First-principles data

binary-encounter-Bethe (BEB) theory on Hartree-Fock orbitals with an ωB97M-V threshold predicts that gaseous THF (name: tetrahydrofuran) (remark: not checked against measurements) has a total electron-impact ionization cross section at 10 eV of 0.0573 Å², a total electron-impact ionization cross section at 12 eV of 0.282 Å², a total electron-impact ionization cross section at 15 eV of 1.06 Å², a total electron-impact ionization cross section at 20 eV of 3.25 Å², a total electron-impact ionization cross section at 30 eV of 6.97 Å² and a total electron-impact ionization cross section at 50 eV of 10.4 Å².

binary-encounter-Bethe (BEB) theory on Hartree-Fock orbitals with an ωB97M-V threshold predicts that gaseous SnMe3(SMe) (name: (methanethiolato)trimethyltin) (remark: not checked against measurements) has a total electron-impact ionization cross section at 10 eV of 0.422 Å², a total electron-impact ionization cross section at 12 eV of 1.44 Å², a total electron-impact ionization cross section at 15 eV of 3.40 Å², a total electron-impact ionization cross section at 20 eV of 8.07 Å², a total electron-impact ionization cross section at 30 eV of 14.3 Å² and a total electron-impact ionization cross section at 50 eV of 19.0 Å².

binary-encounter-Bethe (BEB) theory on Hartree-Fock orbitals with an ωB97M-V threshold predicts that gaseous BCpCl2 (name: dichloro(cyclopentadienyl)borane) (remark: not checked against measurements) has a total electron-impact ionization cross section at 10 eV of 0.269 Å², a total electron-impact ionization cross section at 12 eV of 0.748 Å², a total electron-impact ionization cross section at 15 eV of 2.39 Å², a total electron-impact ionization cross section at 20 eV of 6.28 Å², a total electron-impact ionization cross section at 30 eV of 12.1 Å² and a total electron-impact ionization cross section at 50 eV of 17.1 Å².

binary-encounter-Bethe (BEB) theory on Hartree-Fock orbitals with an ωB97M-V threshold predicts that gaseous TeCl(NEtMe) (name: chloro(ethylmethylamido)tellurium) (remark: not checked against measurements) has a total electron-impact ionization cross section at 10 eV of 0.546 Å², a total electron-impact ionization cross section at 12 eV of 1.35 Å², a total electron-impact ionization cross section at 15 eV of 3.28 Å², a total electron-impact ionization cross section at 20 eV of 7.30 Å², a total electron-impact ionization cross section at 30 eV of 12.9 Å² and a total electron-impact ionization cross section at 50 eV of 17.3 Å².

binary-encounter-Bethe (BEB) theory on Hartree-Fock orbitals with an ωB97M-V threshold predicts that gaseous SnCpCl3 (name: trichloro(cyclopentadienyl)tin) (remark: not checked against measurements) has a total electron-impact ionization cross section at 10 eV of 0.191 Å², a total electron-impact ionization cross section at 12 eV of 0.746 Å², a total electron-impact ionization cross section at 15 eV of 2.84 Å², a total electron-impact ionization cross section at 20 eV of 7.97 Å², a total electron-impact ionization cross section at 30 eV of 15.2 Å² and a total electron-impact ionization cross section at 50 eV of 21.2 Å².

binary-encounter-Bethe (BEB) theory on Hartree-Fock orbitals with an ωB97M-V threshold predicts that gaseous Hdmamp (name: 1-dimethylamino-2-methyl-2-propanol) (remark: not checked against measurements) has a total electron-impact ionization cross section at 10 eV of 0.233 Å², a total electron-impact ionization cross section at 12 eV of 0.571 Å², a total electron-impact ionization cross section at 15 eV of 1.71 Å², a total electron-impact ionization cross section at 20 eV of 5.57 Å², a total electron-impact ionization cross section at 30 eV of 11.9 Å² and a total electron-impact ionization cross section at 50 eV of 17.7 Å².

binary-encounter-Bethe (BEB) theory on Hartree-Fock orbitals with an ωB97M-V threshold gives gaseous SiMe3(tBu) (name: (tert-butyl)trimethylsilane) (remark: not checked against measurements) a total electron-impact ionization cross section at 10 eV of 0.117 Å², a total electron-impact ionization cross section at 12 eV of 0.539 Å², a total electron-impact ionization cross section at 15 eV of 2.21 Å², a total electron-impact ionization cross section at 20 eV of 7.43 Å², a total electron-impact ionization cross section at 30 eV of 15.1 Å² and a total electron-impact ionization cross section at 50 eV of 21.3 Å².

binary-encounter-Bethe (BEB) theory on Hartree-Fock orbitals with an ωB97M-V threshold gives gaseous HiPr-fmd (name: N,N'-diisopropylformamidine) (remark: not checked against measurements) a total electron-impact ionization cross section at 10 eV of 0.313 Å², a total electron-impact ionization cross section at 12 eV of 0.781 Å², a total electron-impact ionization cross section at 15 eV of 2.39 Å², a total electron-impact ionization cross section at 20 eV of 6.98 Å², a total electron-impact ionization cross section at 30 eV of 14.2 Å² and a total electron-impact ionization cross section at 50 eV of 20.5 Å².

binary-encounter-Bethe (BEB) theory on Hartree-Fock orbitals with an ωB97M-V threshold predicts that gaseous WO2(NEtMe)2 (name: bis(ethylmethylamido)dioxotungsten) (remark: not checked against measurements; Hartree-Fock's electronic state may differ from DFT's) has a total electron-impact ionization cross section at 10 eV of 0.276 Å², a total electron-impact ionization cross section at 12 eV of 0.685 Å², a total electron-impact ionization cross section at 15 eV of 2.14 Å², a total electron-impact ionization cross section at 20 eV of 7.22 Å², a total electron-impact ionization cross section at 30 eV of 15.6 Å² and a total electron-impact ionization cross section at 50 eV of 23.3 Å².

binary-encounter-Bethe (BEB) theory on Hartree-Fock orbitals with an ωB97M-V threshold gives gaseous [CuBr]2 (name: copper monobromide dimer) (remark: not checked against measurements; Hartree-Fock's electronic state may differ from DFT's) a total electron-impact ionization cross section at 10 eV of 0.0753 Å², a total electron-impact ionization cross section at 12 eV of 0.670 Å², a total electron-impact ionization cross section at 15 eV of 2.28 Å², a total electron-impact ionization cross section at 20 eV of 5.02 Å², a total electron-impact ionization cross section at 30 eV of 8.54 Å² and a total electron-impact ionization cross section at 50 eV of 11.7 Å².

binary-encounter-Bethe (BEB) theory on Hartree-Fock orbitals with an ωB97M-V threshold gives gaseous SnClI2 (name: chlorodiiodotin) (remark: not checked against measurements) a total electron-impact ionization cross section at 10 eV of 0.194 Å², a total electron-impact ionization cross section at 12 eV of 1.34 Å², a total electron-impact ionization cross section at 15 eV of 4.42 Å², a total electron-impact ionization cross section at 20 eV of 8.91 Å², a total electron-impact ionization cross section at 30 eV of 13.9 Å² and a total electron-impact ionization cross section at 50 eV of 16.8 Å².

binary-encounter-Bethe (BEB) theory on Hartree-Fock orbitals with an ωB97M-V threshold predicts that gaseous InCl2(NEt2) (name: dichloro(diethylamido)indium) (remark: not checked against measurements) has a total electron-impact ionization cross section at 10 eV of 0.276 Å², a total electron-impact ionization cross section at 12 eV of 0.616 Å², a total electron-impact ionization cross section at 15 eV of 2.60 Å², a total electron-impact ionization cross section at 20 eV of 7.50 Å², a total electron-impact ionization cross section at 30 eV of 14.5 Å² and a total electron-impact ionization cross section at 50 eV of 20.6 Å².

binary-encounter-Bethe (BEB) theory on Hartree-Fock orbitals with an ωB97M-V threshold gives gaseous SiBrI3 (name: bromotriiodosilane) (remark: not checked against measurements) a total electron-impact ionization cross section at 10 eV of 0.100 Å², a total electron-impact ionization cross section at 12 eV of 1.59 Å², a total electron-impact ionization cross section at 15 eV of 5.52 Å², a total electron-impact ionization cross section at 20 eV of 11.3 Å², a total electron-impact ionization cross section at 30 eV of 17.6 Å² and a total electron-impact ionization cross section at 50 eV of 21.4 Å².

binary-encounter-Bethe (BEB) theory on Hartree-Fock orbitals with an ωB97M-V threshold gives gaseous C6HF5 (name: pentafluorobenzene) (remark: not checked against measurements) a total electron-impact ionization cross section at 10 eV of 0.0235 Å², a total electron-impact ionization cross section at 12 eV of 0.398 Å², a total electron-impact ionization cross section at 15 eV of 1.03 Å², a total electron-impact ionization cross section at 20 eV of 2.35 Å², a total electron-impact ionization cross section at 30 eV of 6.14 Å² and a total electron-impact ionization cross section at 50 eV of 10.7 Å².

binary-encounter-Bethe (BEB) theory on Hartree-Fock orbitals with an ωB97M-V threshold predicts that gaseous Hf(NH2)4 (name: tetraamidohafnium) (remark: not checked against measurements; Hartree-Fock's electronic state may differ from DFT's) has a total electron-impact ionization cross section at 10 eV of 0.286 Å², a total electron-impact ionization cross section at 12 eV of 1.20 Å², a total electron-impact ionization cross section at 15 eV of 2.81 Å², a total electron-impact ionization cross section at 20 eV of 6.01 Å², a total electron-impact ionization cross section at 30 eV of 10.4 Å² and a total electron-impact ionization cross section at 50 eV of 14.1 Å².

binary-encounter-Bethe (BEB) theory on Hartree-Fock orbitals with an ωB97M-V threshold gives gaseous SnFI (name: fluoroiodotin) (remark: not checked against measurements) a total electron-impact ionization cross section at 10 eV of 0.0946 Å², a total electron-impact ionization cross section at 12 eV of 1.13 Å², a total electron-impact ionization cross section at 15 eV of 2.81 Å², a total electron-impact ionization cross section at 20 eV of 5.19 Å², a total electron-impact ionization cross section at 30 eV of 7.99 Å² and a total electron-impact ionization cross section at 50 eV of 9.68 Å².

binary-encounter-Bethe (BEB) theory on Hartree-Fock orbitals with an ωB97M-V threshold gives gaseous SiF(SH) (name: fluoro(sulfanyl)silicon) (remark: not checked against measurements) a total electron-impact ionization cross section at 10 eV of 0.0619 Å², a total electron-impact ionization cross section at 12 eV of 0.592 Å², a total electron-impact ionization cross section at 15 eV of 1.57 Å², a total electron-impact ionization cross section at 20 eV of 3.31 Å², a total electron-impact ionization cross section at 30 eV of 5.69 Å² and a total electron-impact ionization cross section at 50 eV of 7.45 Å².

binary-encounter-Bethe (BEB) theory on Hartree-Fock orbitals with an ωB97M-V threshold gives gaseous MoHCl (name: chlorohydridomolybdenum) (remark: not checked against measurements; Hartree-Fock's electronic state may differ from DFT's) a total electron-impact ionization cross section at 10 eV of 0.136 Å², a total electron-impact ionization cross section at 12 eV of 0.528 Å², a total electron-impact ionization cross section at 15 eV of 2.04 Å², a total electron-impact ionization cross section at 20 eV of 4.36 Å², a total electron-impact ionization cross section at 30 eV of 7.00 Å² and a total electron-impact ionization cross section at 50 eV of 8.80 Å².

binary-encounter-Bethe (BEB) theory on Hartree-Fock orbitals with an ωB97M-V threshold predicts that gaseous OtBu (name: tert-butoxyl radical) (remark: not checked against measurements) has a total electron-impact ionization cross section at 10 eV of 0.0101 Å², a total electron-impact ionization cross section at 12 eV of 0.112 Å², a total electron-impact ionization cross section at 15 eV of 0.637 Å², a total electron-impact ionization cross section at 20 eV of 2.93 Å², a total electron-impact ionization cross section at 30 eV of 6.79 Å² and a total electron-impact ionization cross section at 50 eV of 10.3 Å².

binary-encounter-Bethe (BEB) theory on Hartree-Fock orbitals with an ωB97M-V threshold predicts that gaseous SbS2 (name: antimony disulfide) (remark: not checked against measurements; its ionization threshold is unsure) has a total electron-impact ionization cross section at 10 eV of 0.182 Å², a total electron-impact ionization cross section at 12 eV of 1.16 Å², a total electron-impact ionization cross section at 15 eV of 3.30 Å², a total electron-impact ionization cross section at 20 eV of 6.27 Å², a total electron-impact ionization cross section at 30 eV of 9.64 Å² and a total electron-impact ionization cross section at 50 eV of 11.6 Å².

binary-encounter-Bethe (BEB) theory on Hartree-Fock orbitals with an ωB97M-V threshold gives gaseous Al(hfac) (name: (hexafluoroacetylacetonato)aluminium) (remark: not checked against measurements) a total electron-impact ionization cross section at 10 eV of 0.502 Å², a total electron-impact ionization cross section at 12 eV of 1.18 Å², a total electron-impact ionization cross section at 15 eV of 2.20 Å², a total electron-impact ionization cross section at 20 eV of 4.03 Å², a total electron-impact ionization cross section at 30 eV of 8.80 Å² and a total electron-impact ionization cross section at 50 eV of 14.2 Å².

binary-encounter-Bethe (BEB) theory on Hartree-Fock orbitals with an ωB97M-V threshold gives gaseous Mo(NtBu)2Br2 (name: dibromobis(tert-butylimido)molybdenum) (remark: not checked against measurements; Hartree-Fock's electronic state may differ from DFT's) a total electron-impact ionization cross section at 10 eV of 0.392 Å², a total electron-impact ionization cross section at 12 eV of 1.49 Å², a total electron-impact ionization cross section at 15 eV of 4.81 Å², a total electron-impact ionization cross section at 20 eV of 12.8 Å², a total electron-impact ionization cross section at 30 eV of 24.2 Å² and a total electron-impact ionization cross section at 50 eV of 33.7 Å².

binary-encounter-Bethe (BEB) theory on Hartree-Fock orbitals with an ωB97M-V threshold predicts that gaseous MoBr4 (name: molybdenum tetrabromide) (remark: not checked against measurements; its ionization threshold is unsure; Hartree-Fock's electronic state may differ from DFT's) has a total electron-impact ionization cross section at 10 eV of 0.223 Å², a total electron-impact ionization cross section at 12 eV of 0.708 Å², a total electron-impact ionization cross section at 15 eV of 3.35 Å², a total electron-impact ionization cross section at 20 eV of 8.43 Å², a total electron-impact ionization cross section at 30 eV of 14.4 Å² and a total electron-impact ionization cross section at 50 eV of 18.6 Å².

binary-encounter-Bethe (BEB) theory on Hartree-Fock orbitals with an ωB97M-V threshold predicts that gaseous VMe3 (name: trimethylvanadium) (remark: not checked against measurements; Hartree-Fock's electronic state may differ from DFT's) has a total electron-impact ionization cross section at 10 eV of 0.402 Å², a total electron-impact ionization cross section at 12 eV of 0.995 Å², a total electron-impact ionization cross section at 15 eV of 2.36 Å², a total electron-impact ionization cross section at 20 eV of 5.53 Å², a total electron-impact ionization cross section at 30 eV of 9.66 Å² and a total electron-impact ionization cross section at 50 eV of 12.8 Å².

binary-encounter-Bethe (BEB) theory on Hartree-Fock orbitals with an ωB97M-V threshold predicts that gaseous WCl (name: tungsten monochloride) (remark: not checked against measurements; its ionization threshold is unsure; Hartree-Fock's electronic state may differ from DFT's) has a total electron-impact ionization cross section at 10 eV of 0.374 Å², a total electron-impact ionization cross section at 12 eV of 1.14 Å², a total electron-impact ionization cross section at 15 eV of 2.77 Å², a total electron-impact ionization cross section at 20 eV of 5.09 Å², a total electron-impact ionization cross section at 30 eV of 7.63 Å² and a total electron-impact ionization cross section at 50 eV of 9.21 Å².

binary-encounter-Bethe (BEB) theory on Hartree-Fock orbitals with an ωB97M-V threshold gives gaseous ScOF (name: fluorooxoscandium) (remark: not checked against measurements; Hartree-Fock's electronic state may differ from DFT's) a total electron-impact ionization cross section at 10 eV of 0.00367 Å², a total electron-impact ionization cross section at 12 eV of 0.432 Å², a total electron-impact ionization cross section at 15 eV of 1.17 Å², a total electron-impact ionization cross section at 20 eV of 2.49 Å², a total electron-impact ionization cross section at 30 eV of 4.26 Å² and a total electron-impact ionization cross section at 50 eV of 5.85 Å².

binary-encounter-Bethe (BEB) theory on Hartree-Fock orbitals with an ωB97M-V threshold predicts that gaseous AsH2(OiPr) (name: isopropoxyarsine) (remark: not checked against measurements) has a total electron-impact ionization cross section at 10 eV of 0.0126 Å², a total electron-impact ionization cross section at 12 eV of 0.408 Å², a total electron-impact ionization cross section at 15 eV of 1.57 Å², a total electron-impact ionization cross section at 20 eV of 4.53 Å², a total electron-impact ionization cross section at 30 eV of 8.98 Å² and a total electron-impact ionization cross section at 50 eV of 12.7 Å².

binary-encounter-Bethe (BEB) theory on Hartree-Fock orbitals with an ωB97M-V threshold predicts that gaseous HCS (name: thioformyl radical) (remark: not checked against measurements) has a total electron-impact ionization cross section at 10 eV of 0.182 Å², a total electron-impact ionization cross section at 12 eV of 0.474 Å², a total electron-impact ionization cross section at 15 eV of 1.23 Å², a total electron-impact ionization cross section at 20 eV of 2.56 Å², a total electron-impact ionization cross section at 30 eV of 4.31 Å² and a total electron-impact ionization cross section at 50 eV of 5.60 Å².

binary-encounter-Bethe (BEB) theory on Hartree-Fock orbitals with an ωB97M-V threshold predicts that gaseous Co(SiCl3)(CO) (name: carbonyl(trichlorosilyl)cobalt) (remark: not checked against measurements; its ionization threshold is unsure; Hartree-Fock's electronic state may differ from DFT's) has a total electron-impact ionization cross section at 10 eV of 0.140 Å², a total electron-impact ionization cross section at 12 eV of 0.617 Å², a total electron-impact ionization cross section at 15 eV of 2.62 Å², a total electron-impact ionization cross section at 20 eV of 6.41 Å², a total electron-impact ionization cross section at 30 eV of 11.8 Å² and a total electron-impact ionization cross section at 50 eV of 16.3 Å².

binary-encounter-Bethe (BEB) theory on Hartree-Fock orbitals with an ωB97M-V threshold predicts that gaseous SnH2F (name: fluorodihydridotin) (remark: not checked against measurements) has a total electron-impact ionization cross section at 10 eV of 0.125 Å², a total electron-impact ionization cross section at 12 eV of 0.381 Å², a total electron-impact ionization cross section at 15 eV of 0.948 Å², a total electron-impact ionization cross section at 20 eV of 2.14 Å², a total electron-impact ionization cross section at 30 eV of 3.87 Å² and a total electron-impact ionization cross section at 50 eV of 5.11 Å².

binary-encounter-Bethe (BEB) theory on Hartree-Fock orbitals with an ωB97M-V threshold gives gaseous RhCl(CO) (name: carbonylchlororhodium) (remark: not checked against measurements; Hartree-Fock's electronic state may differ from DFT's; a ground state's spin is unsure) a total electron-impact ionization cross section at 10 eV of 0.0418 Å², a total electron-impact ionization cross section at 12 eV of 0.560 Å², a total electron-impact ionization cross section at 15 eV of 1.84 Å², a total electron-impact ionization cross section at 20 eV of 4.03 Å², a total electron-impact ionization cross section at 30 eV of 7.28 Å² and a total electron-impact ionization cross section at 50 eV of 10.0 Å².

binary-encounter-Bethe (BEB) theory on Hartree-Fock orbitals with an ωB97M-V threshold predicts that gaseous MoClBr2 (name: dibromochloromolybdenum) (remark: not checked against measurements; Hartree-Fock's electronic state may differ from DFT's) has a total electron-impact ionization cross section at 10 eV of 0.0729 Å², a total electron-impact ionization cross section at 12 eV of 0.326 Å², a total electron-impact ionization cross section at 15 eV of 2.26 Å², a total electron-impact ionization cross section at 20 eV of 6.15 Å², a total electron-impact ionization cross section at 30 eV of 10.8 Å² and a total electron-impact ionization cross section at 50 eV of 14.1 Å².